## Sr2LuRuO6 in P21/c
r2SCAN+SOC results
orbital moments (spins along [1 0 0.72], Ru): -0.022 μB
orbital moments (spins along b, Ru): -0.022 μB

## rubidium vanadium oxide (Rb3V5O14) in P31m, absolute temperature 300 K
r²SCAN results
lattice thermal conductivity (c): 0.53 W/(m K)

## FeRh3Ga2 intermetallic in P-3m1
r2SCAN+SOC results
magnetic anisotropy constant: -0.64 MJ/m³
magnetic anisotropy energy: -0.32 meV per magnetic atom

## gold scandium tin telluride (AuScSnTe3) in P21/m
r2SCAN+SOC results
remark: The undoped crystal's own electrons and holes change the coefficient by 10 μV/K or more up to 10¹⁹ per cm³ at 600 K and up to 10²⁰ at 900 K, and the second set's often at heavier doping and lower temperature too. Those values hang on the gap, and on giving electrons and holes the same relaxation time. r2SCAN usually makes a gap too narrow
undoped Seebeck coefficient (third, 900 K): 20 μV/K

## barium calcium uranium oxide (Ba2CaUO6) in C2/m, Nb replacing U (NbU), under the most favorable growth conditions for the defect
r2SCAN with HSE06 band edges results
formation energy with Fermi level in mid gap: -0.03 eV

## BaSrCa2Pt intermetallic in P4/mmm
r²SCAN results
field gradient Vzz (Pt): 3.15 ×10²¹ V/m²
field gradient's asymmetry (Pt): 0.00

## In0.3125Ga0.6875As0.25P0.75/Ga0.6875In0.3125P heterojunction, pseudomorphic on GaAs0.25P0.75(110)
HSE06+SOC results
electron barrier from the first layer into the second: 0.086 eV

## Y3Ni8Ir intermetallic in R-3m, 193Ir Mössbauer spectrum
r²SCAN results
quadrupole splitting (Ir): -3.94 mm/s
field gradient Vzz (Ir): -25.6 ×10²¹ V/m²
field gradient's asymmetry (Ir): 0.00

## FePt9Ga2 intermetallic in P4/mmm
r2SCAN+SOC results
orbital moments (spins along a, Fe): 0.052 μB
orbital moments (spins along b, Fe): 0.058 μB

## InGa5As4 in R3m, electrons
HSE06+SOC results
Seebeck coefficient at 600 K (doping 1e+18 per cm³): 0 μV/K

## Hg3Se2F2 in I213
r²SCAN results
field gradient Vzz (Hg): -50.6 ×10²¹ V/m²
field gradient's asymmetry (Hg): 0.30
quadrupole coupling size (Hg): 473 MHz
highest NQR line (Hg): 240 MHz

## Zr3O3N2 in Cm
r²SCAN results
electron polaron mass: 2.3 m_e
hole polaron mass: 3.2 m_e

## OsSbTe in P21/c
r²SCAN results
field gradient Vzz (Os): -13.5 ×10²¹ V/m²
field gradient's asymmetry (Os): 0.47
quadrupole coupling size (Os): 281 MHz
highest NQR line (Os): 146 MHz

## ScMoMn4 intermetallic in F-43m
r2SCAN+SOC results
magnetic anisotropy constant: 1.00 MJ/m³
magnetic anisotropy energy: 0.14 meV per magnetic atom

## Nb8Ir intermetallic in I4/mmm, 193Ir Mössbauer spectrum
r²SCAN results
quadrupole splitting (Ir): 4.11 mm/s
field gradient Vzz (Ir): 26.6 ×10²¹ V/m²
field gradient's asymmetry (Ir): 0.00

## CePd2Ge2 in I4/mmm
r²SCAN results
rms displacement along one axis at 298 K (Ce): 0.084 Å
rms displacement along one axis at 298 K (Pd): 0.109 Å
rms displacement along one axis at 298 K (Ge): 0.096 Å

## magnesium zirconate in R3c
r²SCAN results
rms displacement along one axis at 298 K (Mg): 0.073 Å
rms displacement along one axis at 298 K (Zr): 0.059 Å
rms displacement along one axis at 298 K (O): 0.073 Å

## scandium silicide (Sc3Si2) in P4/mbm
r²SCAN results
Curie temperature: 37 K

## ScV2Ni9 intermetallic in P4/mmm
r2SCAN+SOC results
magnetic anisotropy constant: -0.081 MJ/m³
magnetic anisotropy energy: -0.035 meV per magnetic atom

## V12IrSi3 in Pmmm, 193Ir Mössbauer spectrum
r²SCAN results
quadrupole splitting (Ir): -0.92 mm/s
field gradient Vzz (Ir): -5.38 ×10²¹ V/m²
field gradient's asymmetry (Ir): 0.84

## RbNa2AuO2 in Pnnm
r²SCAN results
field gradient Vzz (Au): -56.0 ×10²¹ V/m²
field gradient's asymmetry (Au): 0.00
quadrupole coupling size (Au): 741 MHz
highest NQR line (Au): 371 MHz

## barium neodymium iron oxide (BaNdFe2O5) in P4/mmm
r²SCAN results
Neel temperature without 4f moments: 536 K
mean field temperature without 4f moments: 804 K
Curie Weiss temperature without 4f moments: -180 K
magnon bandwidth: 133 meV
fastest magnon speed: 25 km/s

## orthorhombic ZnSb(100)/monoclinic Bi2O3(10-1) stack
r2SCAN+rVV10 with HSE06 band edges results
remark: this method missed its lab check
conduction offset (film less substrate): -0.57 eV

## barium ruthenium vanadium oxide (BaRuV2O8) in C2/m
HSE06 results
calculated least direct gap: 1.69 eV